First-principles data

Ir3 Li3 Si2 Sn1 Ti3 in Imm2 | DFT-PBEsol | volume: 14 Å³/atom
Ba1 Br1 Cl1 in P4/nmm | DFT-HSE06 | volume: 36 Å³/atom
Ag5 Ti1 in P4/mmm | EAM (force field) | volume: 17 Å³/atom
In1 Mg1 Pt1 in I4mm | DFT-r2SCAN | volume: 18 Å³/atom
BiMoN3 in Cmcm, -2% biaxial strain in the (001) plane | DFT-r2SCAN | volume: 14 Å³/atom
Cl4 F1 Li5 in R3̄m | vdW-DF2 | volume: 16 Å³/atom
Ni4AlGe3 in Im-3m | r²SCAN+rVV10 | volume: 12 Å³/atom
Mg4 S1 Se4 Zn1 in R3m | DFT-r2SCAN | volume: 25 Å³/atom
Ru3CuAl2 in P3m1 | DFT-r2SCAN | volume: 14 Å³/atom
ZrZnSn2 in P4/mmm | OFR2 | volume: 21 Å³/atom
MgTiCuZn in F-43m, +2% biaxial strain in the (110) plane | DFT (LDA) | volume: 15 Å³/atom
ordered In₀.₅Ga₀.₅Sb in P3m1 | AM05 | volume: 32 Å³/atom
Au1 H2 Li1 in R3̄m, +1.5% uniaxial strain along [0001] | PET-MAD-S 1.6 (machine-learned potential) | volume: 11 Å³/atom
As3 Ga5 P1 Sb1 in R3m | N12 | volume: 23 Å³/atom
Ag1 Pt7 in Fm3̄m | EAM (force field) | volume: 15 Å³/atom
Ge1 Li2 Si1 Sr2 in P4mm | DFT (LDA) | volume: 23 Å³/atom